DFT results

Crystal, Symmetry, Functional, Remark, Result
Cd2Ge2AsP3, C2, DFT (r2SCAN), -, compression modulus 70 GPa
Sc2ZrC2, R-3m, DFT (r2SCAN), elastically unstable, single-crystal elastic constant C11 274 GPa; single-crystal elastic constant C12 67.8 GPa; single-crystal elastic constant C13 19.6 GPa; single-crystal elastic constant C33 165 GPa; single-crystal elastic constant C44 -5.6 GPa; single-crystal elastic constant C14 -3.7 GPa